compound, method, remark, result
Zr71Ta19Cu10 glass, r2SCAN meta-GGA, a learned potential made the glass; some cells are partly ordered; this method failed its lab check, total thermal conductivity (600 K) 10.8 W/(m K)
B30W70 glass, r2SCAN meta-GGA, a learned potential made the glass; this method failed its lab check, total thermal conductivity (600 K) 9.99 W/(m K)
W76Si24 glass, r2SCAN meta-GGA, a learned potential made the glass; this method failed its lab check, total thermal conductivity (100 K) 1.93 W/(m K); total thermal conductivity (150 K) 2.73 W/(m K); total thermal conductivity (200 K) 3.49 W/(m K); total thermal conductivity (250 K) 4.24 W/(m K); total thermal conductivity (400 K) 6.48 W/(m K); total thermal conductivity (500 K) 7.99 W/(m K)
amorphous Mo77Cu23, r2SCAN meta-GGA, a learned potential made the glass; some cells are partly ordered; this method failed its lab check, total thermal conductivity (600 K) 13.6 W/(m K)
Ca68Ti20La12 glass, r2SCAN meta-GGA, a learned potential made the glass; the alloy has partly unmixed; some cells are partly ordered; this method failed its lab check, total thermal conductivity (600 K) 10.5 W/(m K)
W74Ni26 glass, r2SCAN meta-GGA, a learned potential made the glass; this method failed its lab check, total thermal conductivity (600 K) 11.2 W/(m K)
Cu59B21Pd13Zr7 glass, r2SCAN meta-GGA, a learned potential made the glass; this method failed its lab check, total thermal conductivity (600 K) 10.3 W/(m K)
Zr65Au13Ni12Si10 glass, r2SCAN meta-GGA, a learned potential made the glass; this method failed its lab check, total thermal conductivity (100 K) 1.73 W/(m K); total thermal conductivity (150 K) 2.45 W/(m K); total thermal conductivity (200 K) 3.14 W/(m K); total thermal conductivity (250 K) 3.83 W/(m K); total thermal conductivity (400 K) 5.94 W/(m K); total thermal conductivity (500 K) 7.37 W/(m K)